First-principles data

Sc4SnAsSe2 (No. 10); r²SCAN; As 4s PDOS per atom integrated over occupied states: 1.6; occupied As 4s band center relative to the Fermi level: -11.47 eV; As 4p PDOS per atom integrated over occupied states: 4.1; occupied As 4p band center relative to the Fermi level: -3.30 eV; Se 4p PDOS per atom integrated over occupied states: 4.8; occupied Se 4p band center relative to the Fermi level: -4.79 eV